{"formula": "trigonal SrZn2P2", "sg": "P-3m1", "xc": "GGA-PBEsol", "cell volume per atom [Å³ per atom]": 19.9}
{"formula": "monoclinic PtTe5", "sg": "P2/m", "case": "(100) face, film 15.3 angstroms in thickness", "xc": "r²SCAN", "work function [eV]": 4.97}
{"formula": "tetragonal Ba2Sc2Sb2P", "sg": "I4/mmm", "xc": "GGA-PBEsol", "ΔHf [eV per atom]": -1.15}
{"formula": "tetragonal Y5Sn3", "sg": "I4/mcm", "case": "(101) face, film 10.8 angstroms in thickness", "xc": "r²SCAN", "work function [eV]": 3.36}
{"formula": "rutile SnO2", "sg": "P42/mnm", "case": "Cu substituting for Sn, 1 in 8", "xc": "r²SCAN", "remark": "doubtful", "net μ_spin per cell [μ_B]": 1.036, "highest spin moment of any atom [μ_B]": 0.630}
{"formula": "CsCl-type DyAl", "xc": "BEEF-vdW", "cell volume per atom [Å³ per atom]": 24.1}
{"formula": "NpSi", "sg": "Cmcm", "case": "(001) surface, 6.8 Å film", "xc": "GGA-PBEsol", "electronic density of states near the Fermi level (within about 0.2 eV) [states/eV per atom]": 2.489}
{"formula": "trigonal HfNb5C3N3", "sg": "P3m1", "xc": "r²SCAN", "lattice parameter along the a axis [Å]": 3.065, "lattice constant c [Å]": 16.41}
{"formula": "hexagonal Cu3Sn", "sg": "P63/mmc", "case": "(0001) face, film 4.2 angstroms in thickness", "xc": "r²SCAN", "surface energy γ [J/m2]": 1.03}
{"formula": "monoclinic Ga8N7P", "sg": "Cm", "case": "neutral gallium vacancy (site 5 of 6), 32 atoms per supercell", "xc": "GGA-PBEsol", "remark": "doubtful: the moment doesn't fit the electron count, so bands are partly filled on this k-mesh", "net μ_spin per cell [μ_B]": 1.416, "highest spin moment of any atom [μ_B]": 0.409}
{"formula": "monoclinic La4CoSnBi", "sg": "P21/m", "xc": "r²SCAN", "electronic density of states near the Fermi level (within about 0.4 eV) [states/eV per atom]": 0.542}
{"formula": "tetragonal Co5Se8", "sg": "I-4m2", "case": "neutral selenium antisite on the cobalt site (4-fold site), 26 atoms per supercell", "xc": "HISS", "electronic density of states near the Fermi level (within about 0.4 eV) [states/eV per atom]": 0.203}